Computed values

| Compound | Case | Functional | Remark | Result |
|---|---|---|---|---|
| additional C atom in a-Mo<sub>2</sub>C | in one cell, at the most stable site, with nearby atoms Mo 1.99, Mo 2.02, Mo 2.10, Mo 2.13, Mo 2.16 Å away, without zero-point energy | DFT-r2SCAN | not checked against measurements; a learned potential made the glass | per-atom solution energy at the ground-state site, relative to diamond -0.08 eV |
| additional He atom in a-Ta<sub>36</sub>Si<sub>14</sub>N<sub>50</sub> | in one cell, at the most stable site, with nearby atoms N 2.31, Ta 2.34, N 2.35, N 2.44, N 2.45, Ta 2.73 Å away, without zero-point energy | RPBE on rescaled r2SCAN geometries | not checked against measurements; the glass itself settled at a site, which makes this unsure; a most stable site has a host atom moved to another place, and a lower one may have been missed; a learned potential made the glass | solution energy at the most stable site per atom, relative to He gas 0.99 eV |